Heusler SnPd2Lu was studied in GGA-PBEsol, where its E_form equals -0.89 eV atom⁻¹.

Within GGA-PBEsol, tetragonal GaSc2C2 (#139) is found to have an E_form of -0.43 eV atom⁻¹.

PtCuAl2 (P2/m) was studied in GGA-PBEsol, where its E_form equals -0.49 eV atom⁻¹.

Within PET-OMat-S (machine-learned potential), cubic InB3N4 (#215) is found to have an E_form of -0.22 eV atom⁻¹.

Within PET-OMAD-S (machine-learned potential), ScPb3Se4 (Pm-3m) is found to have an E_form of -0.70 eV atom⁻¹.

Within DFT-LDA, rhombohedral Mg2SiGeO6 (#146) is found to have an E_form of -2.83 eV atom⁻¹.

Within GGA-PBEsol, monoclinic ordered Mg0.25Zn0.75O (#8) is found to have an E_form of -1.80 eV atom⁻¹.

HfWNb2N4 (P-6m2) was studied in PET-MAD-S 1.6 (machine-learned potential), where its E_form equals -1.15 eV atom⁻¹.

Within MACE-MPA-0 (machine-learned potential), tetragonal ordered Ti0.25Zr0.75N (#139) is found to have an E_form of -1.70 eV atom⁻¹.

rhombohedral ZnGeN2 (#166) was studied in PET-MAD-S 1.6 (machine-learned potential), where its E_form equals 0.08 eV atom⁻¹.

Within DFT-LDA, cubic ordered AlSb0.25As0.75 (#215) is found to have an E_form of -0.40 eV atom⁻¹.

trigonal MoZrN (#156) was studied in DFT-LDA, where its E_form equals -1.16 eV atom⁻¹.